| compound | system | theory | remark | result |
|---|---|---|---|---|
| Si-doped tetragonal Hf$_{0.75}$Zr$_{0.25}$O$_2$ (P42/nmc) with 3.12% of the cation sites substituted | zero external stress, random alloy modelled by one Hf$_{23}$Zr$_8$SiO$_{64}$ SQS | r²SCAN+rVV10 | not checked against measurements; the tetragonal cell is distorted, and is tetragonal only on average; the atoms moved further after the cell was relaxed, which leaves some stress | shortest edge of the pseudocubic cell 5.048 Å; middle edge of the pseudocubic cell 5.048 Å; longest edge of the pseudocubic cell 5.186 Å |
| tetragonal P42/nmc HfO$_2$ with Gd substituting 12.5% of the cation sites and charge-compensating vacancies on 3.12% of the O sites | ε$_{xx}$ = ε$_{yy}$ = 0% referred to the polar phase's (111) plane, this phase's own lowest-energy orientation, one SQS realization, Hf$_{28}$Gd$_4$O$_{62}$ | r2SCAN | the same calculation in r2SCAN+rVV10 missed its lab check; the tetragonal cell is distorted, and is tetragonal only on average | energy relative to the polar Pca21 film -3.2 meV per formula unit |
| α-cristobalite SiO2(101) with 4.9 single silanols per nm² | band of the O-H stretch of OH bonded to Si (the lower in wavenumber of 2 such; one mode per cell) at the reacting site after the step O-SiMe3* + Al2Me6 → O-Al2Me5* + SiMe4 (earlier: SiMe3(NMe2) binds at O-H and loses NMe2 as HNMe2), 1.6 nm² cell | r²SCAN+rVV10 | the product may have lower forms | mean length of the stretching bonds 0.963 Å; Cartesian force constant between the bond's two atoms (along the bond) 49.3 eV/Å² |
| amorphous HfO2 on amorphous InGaZn4O7 | Hf atom (bonded to 5 O at 2.03 to 2.46 Å and 1 N at 2.08 Å; bonded to the added N; 0.3 Å into the amorphous HfO2 from the interface) at an O vacancy with added N (charge -1; 0.9 Å into the amorphous InGaZn4O7 from the interface) in a stack | HSE06 ΔSCF | atoms' shifts narrowly missed their lab check; one small model of the interface; the frozen core made Hf's shifts 21% too large in test molecules | core-level Hf 4f binding-energy shift (relative to the mean line inside the amorphous HfO2 without the defect) -0.44 eV |
| θ-aluminium oxide | aluminum vacancy, aluminum site having 4 oxygen neighbours, mean distance 1.77 Å, excess of spin-up over spin-down worth 2 μB at charge -1 and 1 μB at charge -2, charge -2 relaxed to a metastable form | HSE06 | the carrier changes its orbital on the way; such barriers missed their lab check, and real ones can be far lower | Marcus capture barrier (electron capture at charge -1) 1.51 eV; Marcus capture barrier (hole capture at charge -2) 0.22 eV |
| reaction TiCl4* → TiCl3* + Cl* on Al-terminated γ-TiAl(110) precovered with 6.6 C2H5 per nm² | slab area 1.37 × 10⁻¹⁴ cm² per cell | r²SCAN+rVV10//rev-vdW-DF2 | the same calculation in rev-vdW-DF2 missed its lab check on clean surfaces' barriers; the saddle has no imaginary mode on a rigid slab; the surface itself rearranges; the energy of spin polarization is rev-vdW-DF2's; the layer rearranges into a higher form than its reference, and a lower one may exist; may include a further rebuilding of the surface; the slab's lower magnetic state isn't used | energy of the transition state relative to the gas-phase reactant 1.22 eV |
| amorphous In-Ga-Zn oxide (In:Ga:Zn = 3:1:2) | O atom (of a hydroxyl; neighbours Zn at 2.09 Å (which has 5 O), In at 2.21 Å (6 O), In at 2.39 Å (6 O); H at 0.972 Å; 0.97 Å from the defect) at interstitial H (charge -1; as a hydroxyl; nearest metals In at 2.5 Å, In at 2.6 Å, Zn at 2.6 Å, Zn at 2.7 Å and Zn at 2.7 Å) | LAK on r²SCAN geometries | such values missed their lab check; a learned potential made the glass; metals trap two of the electrons, and in HSE06 such forms are almost never as stable as charge +1; includes a lasting rearrangement of the glass | quadrupole coupling C_Q of ¹⁷O -5.94 MHz; field-gradient asymmetry η 0.70 |
| strontium and tin co-doped AlN, hexagonal BN-like polymorph with planarity enforced, 8.33% and 8.33% of cation sites respectively | zero external stress, random alloy modelled by one Al$_{40}$Sr$_4$Sn$_4$N$_{48}$ SQS | r2SCAN | not checked against measurements | lattice constant a 3.399 Å; lattice constant c 4.378 Å |
| amorphous In-Ga mixed oxide with a molar In-to-Ga ratio of 1:5 | Ga atom (bonded to 5 O; 3.07 Å from the defect) at an O vacancy (charge 0; the missing O was bonded to 1 In and 2 Ga; nearest metals In at 1.8 Å, Ga at 1.8 Å, Ga at 3.0 Å, Ga at 3.1 Å and Ga at 3.5 Å) | r2SCAN | not checked against measurements; a learned potential made the glass; with the core hole its sign may differ | initial-state Ga 1s binding-energy shift (relative to its element's mean in the defect-free film) 0.03 eV; initial-state Ga 1s binding-energy shift (relative to the same atom without the defect) -0.06 eV |
| an O vacancy near the interface of nitrided SiO2 on 4H-SiC(11-20) | 2.0 Å into the amorphous SiO2 from interface 1, at a site bonded to 2 Si | HSE06 | one site in one model; this method missed its lab check | effective correlation energy U (charge +1) -1.44 eV |
| AlN (aluminium nitride) | carbon-on-aluminum substitution, charge +2, Cs symmetry, local vibrational mode: the 2nd highest of 3 | RPBE at r²SCAN's lattice | - | harmonic wavenumber 1090 cm-1 |
| lanthanum interstitial in amorphous Ta$_4$N$_5$ | atom relaxed after insertion at the largest voids, unweighted mean over sites | RPBE on r²SCAN geometries | not checked against measurements; a learned potential made the glass; an estimate, as the glass settled further at some sites | solution energy (against bulk La) -0.57 eV |
| adsorbate-free Cu(111) | I atom (bonded to 3 Cu of the surface; one of 2 alike) of reacted BI3 (split into BI (on Cu) and 2 × I (on Cu)), 1.14 nm⁻² coverage | r²SCAN ΔSCF on r²SCAN+rVV10 geometries | its lab check passed, but had no case like this; other products may be lower | core-level I 3d5/2 binding energy (from the Fermi level, calibrated to one measured line) 619.33 eV |
| substitutional nitrogen (N_O) with additional fluorine near the a-Al$_2$O$_3$/a-InGaZnO$_4$ heterointerface | depth in a-InGaZnO$_4$ = 2.5 Å, relative to interface 1 | r2SCAN | one site in one model; shallow levels aren't counted; includes a wider rearrangement of the stack; a more oxidized form may be more stable | stable charge with the Fermi level at the VBM of amorphous InGaZnO4 4 e |
| gaseous Mn(OH)(CO)3 | name: tricarbonyl(hydroxo)manganese | G0W0@ωB97X-D3(BJ)//ωB97X-D3(BJ) | not checked against measurements | binding energy of occupied level 1 (counted from the highest, with levels of like energy grouped) 8.8 eV; binding energy of occupied level 2 (counted from the highest, with levels of like energy grouped) 8.9 eV; binding energy of occupied level 3 (counted from the highest, with levels of like energy grouped) 11.9 eV; binding energy of occupied level 4 (counted from the highest, with levels of like energy grouped) 14.8 eV; binding energy of occupied level 5 (counted from the highest, with levels of like energy grouped) 15.9 eV; binding energy of occupied level 6 (counted from the highest, with levels of like energy grouped) 16.3 eV |
| Si(110), with one H on each top Si atom | etch step (*Si)(*SiH)Si(OH)2 + OH(g) → Si-O-Si, with the radical bridging the two atoms whose bond has parted (OH• breaking the Si-Si chain bond; once the site has reacted with 1 H2O), 1.25 nm² cell | r²SCAN+rVV10 | - | zero-point correction to the reaction energy (from the separated reactants to the product) 0.16 eV |
| adsorbate-free Al(111) | C atom (bonded to 3 H and N; C-N 1.47 Å; one of 4 alike) of intact adsorbed Sn(NMe2)4, 0.91 nm⁻² coverage | PBEsol ΔSCF on r²SCAN+rVV10 geometries | not checked against measurements; partly dissociated, with a bond stretched by over 18%; at best metastable, as a reacted form is lower | core-level C 1s binding-energy shift (relative to C bonded to 3 H and N in gaseous Sn(NMe2)4, after adding the adsorbate-free surface's work function) -1.49 eV |
| zinc and zirconium co-doped Al$_{0.75}$Sc$_{0.25}$N, hexagonal BN-like polymorph with planarity enforced, 4.17% and 4.17% of cation sites respectively | zero external stress, random alloy modelled by one Al$_{32}$Sc$_{12}$Zr$_2$Zn$_2$N$_{48}$ SQS | r²SCAN+rVV10 | - | effective coordination number of Al 4.5; mean bond length of Al 1.969 Å; effective coordination number of Zr 4.8; mean bond length of Zr 2.089 Å; effective coordination number of Sc 4.8; mean bond length of Sc 2.111 Å |
| F-exchanged hydroxylated monoclinic HfO$_2$($\bar{1}$11) slab with 2.3 terminal and 2.3 bridging OH nm⁻² and 3.1 F nm⁻² in place of OH | recoil ejection of F from the surface, momentum imparted along the outward normal to F lying 1.11 Å below the uppermost atom and held to the surface by 2 F-Hf bonds, 1.31 nm² surface cell at 0 K | PBEsol on r²SCAN geometries | not checked against measurements | frozen-atom removal energy (to take neutral F far away with every atom frozen) 7.65 eV |
| ZnO(0001) (wurtzite, hydroxylated, 5.6 bridging OH/nm²) | surface Zn atom (bonded to 3 O, and to N of the adsorbate; 1.1 Å below the adsorbate-free surface's top heavy atom) beside the adsorbed product of the step O-Sn(NMe2)3* + H2O → O-Sn(NMe2)2(OH)* + HNMe2 (earlier: Sn(NMe2)4 binds at O-H and loses NMe2 as HNMe2), 0.92 nm⁻² coverage | r²SCAN on r²SCAN+rVV10 geometries | the slab has an unscreened polarization field; the product may have lower forms | Bader charge of Zn (ground state) 1.24 e; Bader charge of Zn (with the core hole, counting its charge) 1.80 e |
| wurtzite GaN with Mg on 8.33% of the cation sites and Hf on 8.33% of the cation sites | (0001) film at -2% biaxial strain, one quasi-random Ga40Mg4Hf4N48 cell, lowest unconstrained path found for polarization reversal in 48 formula units | HSE06 on r²SCAN+rVV10 geometries | not checked against measurements | switching barrier 104.2 meV per formula unit |
| reactant complex of the gas-phase reaction Ru(C2H5)Cp(CO) + Si(NH2)(OSiH3)3 → RuH(NHSi(OSiH3)3)(C2H5)Cp(CO) | singlet; second reactant: a molecular model of an amino group on oxide; surface modeled: silicon oxynitride | ωB97X-D3(BJ) | - | entropy at 298 K and 1 bar relative to the separated reactants -221.5 J/(mol K); total Hirshfeld charge on the first reactant's atoms -0.11 e |
| W dopant on the Hf site at the 180° (100) domain wall in orthorhombic Pca2_1 HfO$_2$ | tetragonal pattern reversed, polar layers in register, charge +2, defect at (0, 0, 0) in the non-polar parent cell, one defect per 51 Å² of wall | LDA on r²SCAN+rVV10 geometries | not checked against measurements; uncorrected for its images' field, which can attract the wall | binding energy to the wall (positive if they attract) 0.165 eV; size of its energy difference between the two domains 0.004 eV |
| single Cl atom on free-standing graphene, divacancy with 4 rim C → O substitutions | - | rev-vdW-DF2 on r²SCAN+rVV10 geometries | r2SCAN+rVV10 missed the one such barrier measured; bonds of the sheet break open; partly strain, at r2SCAN+rVV10's lattice constant | energy relative to the free atom (at the transition state for passing through) 0.68 eV; energy relative to ½ Cl2 (at the transition state for passing through) 2.10 eV; energy relative to an adatom on the pristine sheet (at the transition state for passing through) 1.75 eV |
| β-gallia | beryllium-on-gallium substitution next to a carbon-on-oxygen substitution, charge +3, on the Ga site with 6 O at 1.94 to 2.07 Å and the O site with 4 Ga at 1.87 to 2.07 Å, atom: Be with 4 O at 1.56 to 1.82 Å and 2 Ga at 2.53 Å, part of the defect | r²SCAN ΔSCF | such values missed their lab check, which had only other elements; functionals differ on Be's initial-state shifts | initial-state part of the Be 1s shift (relative to Be on Ga's site at charge -1) 2.21 eV; final-state (screening) part of the Be 1s shift (relative to Be on Ga's site at charge -1) -0.06 eV |
| amorphous Ga-Zn oxide (Ga:Zn = 1:1) | O atom (neighbours Ga at 1.85 Å (which has 4 O), Ga at 1.92 Å (4 O), Ga at 2.01 Å (5 O), Zn at 2.22 Å (4 O); 2.58 Å from the defect) at an O vacancy (charge +2; the missing O was bonded to 1 Ga and 3 Zn; nearest metals Ga at 2.1 Å, Zn at 2.2 Å, Zn at 2.2 Å, Zn at 2.2 Å and Ga at 3.0 Å), 1 eV broadening, energy scale calibrated to ZnO's measured peak | LAK with a full core hole on r²SCAN geometries | not checked against measurements; a learned potential made the glass; includes a lasting rearrangement of the glass | peak cross-section of the O K-edge absorption (1st of 3 peaks) 1.36 Mb; peak cross-section of the O K-edge absorption (2nd of 3 peaks) 0.81 Mb; peak cross-section of the O K-edge absorption (3rd of 3 peaks) 0.97 Mb |
| gaseous YCp2H | name: bis(cyclopentadienyl)hydridoyttrium | ωB97M-V//ωB97X-D3(BJ) | - | H 1s share of the orbital emptied by vertical ionization 68 %; Y 4d share of the orbital emptied by vertical ionization 14 %; Y 5s share of the orbital emptied by vertical ionization 10 %; C 2p share of the orbital emptied by vertical ionization 4 %; root-mean-square radius of the orbital emptied by vertical ionization 1.4 Å |
| Cl_O defect in a-In-Ga-Zn-O with a cation ratio of In:Ga:Zn = 1:4:1 | - | r2SCAN | a learned potential made the glass; not checked against measurements; some of its traps are shallow in r2SCAN, and may ionise in a larger cell | standard deviation over sites of the transition level (+1/-1) 0.28 eV |
| a single Co adatom on Ru(0001) with Zn in a quarter of its top layer | - | r²SCAN+rVV10 | not checked against measurements; the slab's magnetism may be an artefact; the added element's arrangement is assumed | hopping diffusion barrier in the easiest direction 0.510 eV |
| Ge(100)-(2×1) with H-Ge-Ge-H surface dimers | reaction Ge-H* + SiH2Cl2 → Ge-Cl* + SiH3Cl (ligand's swap with surface hydrogen), slab model with a 1.28 nm² lateral cell | transition-state theory on ωB97M-V//r²SCAN+rVV10 with a CCSD(T) cluster correction | not checked against measurements | log10 of the rate of crossing the barrier in s⁻¹ (from the gas at 1 Torr, per free site, 100 °C) -16.6; log10 of the rate of crossing the barrier in s⁻¹ (from the gas at 1 Torr, per free site, 200 °C) -12.7; log10 of the rate of crossing the barrier in s⁻¹ (from the gas at 1 Torr, per free site, 300 °C) -10.1; log10 of the rate of crossing the barrier in s⁻¹ (from the gas at 1 Torr, per free site, 400 °C) -8.3; log10 of the rate constant of crossing the barrier in s⁻¹ (from the adsorbed state, 100 °C) -9.6; log10 of the rate constant of crossing the barrier in s⁻¹ (from the adsorbed state, 200 °C) -5.0 |
| cleavage of MoF$_5$* into MoF$_4$* + F* on a Mo$_3$Si(110) slab terminated by Si and pre-covered by 5.9 CH$_3$ per nm² | slab area 1.35 × 10⁻¹⁴ cm² per cell | harmonic transition-state theory on r²SCAN+rVV10//rev-vdW-DF2 | the same calculation in rev-vdW-DF2 missed its lab check on clean surfaces' barriers; the layer rearranges into a higher form than its reference, and a lower one may exist; the surface itself rearranges; may be too fast, as any rise to the separated fragments isn't counted; further bonds break past the saddle | log10 of the forward rate constant in s⁻¹ (200 °C) 7.3; log10 of the forward rate constant in s⁻¹ (300 °C) 8.3; log10 of the forward rate constant in s⁻¹ (400 °C) 9.0 |
| Te-doped 2H-MoS$_2$ (P63/mmc) with 1% of S sites substituted (3.7×10²⁰ cm⁻³) | bulk layered host, neutral dopants in periodic supercell geometry, lattice parameters held at undoped r2SCAN+rVV10 values, site sym. 3m | r²SCAN+rVV10 | not checked against measurements | mean nearest-neighbor distance of Te 2.688 Å; displacement of Te from the lattice site 0.36 Å; mean nearest-neighbor distance of the replaced atom in the undoped host 2.405 Å |